[DFT (PBEsol)] V3Cr3Ga2 (Pmm2): density of states within about 0.2 eV of the Fermi level = 1.044 states/eV per atom
[WC] ordered W0.75Mo0.25N (Pmm2), (100) biaxial strain, ε = +1.6%: density of states within about 0.2 eV of the Fermi level = 0.529 states/eV per atom